crystal & symmetry & experimental value & method & result \\
\hline
LiFe$_6$Ge$_4$ & R-3m, no. 166 & LiFe6Ge4 (monoclinic, C2/m): density 7.1 g/cm³ (directly measured, not X-ray density) & PBE & volumetric mass density 7.37 g/cm³; decomposition energy ΔE$_d$ (compound minus competing phases) -14 meV atom⁻¹; cohesive energy (E$_{coh}$) 4.36 eV atom⁻¹; D(E$_F$) 0.53 per eV per atom \\
KTl$_2$Ag$_3$S$_3$ & P2$_1$/m, no. 11 & - & r²SCAN+rVV10 & volumetric mass density 6.40 g/cm³; cohesive energy (E$_{coh}$) 3.12 eV atom⁻¹ \\
CsCo$_2$H$_4$ & F-43m, no. 216 & - & r2SCAN & volumetric mass density 3.68 g/cm³; decomposition energy ΔE$_d$ (compound minus competing phases) 332 meV atom⁻¹; cohesive energy (E$_{coh}$) 2.59 eV atom⁻¹ \\
LiSr$_2$H$_4$ & I4/mmm, no. 139 & - & r2SCAN & volumetric mass density 3.15 g/cm³; decomposition energy ΔE$_d$ (compound minus competing phases) 101 meV atom⁻¹; D(E$_F$) 0.34 per eV per atom \\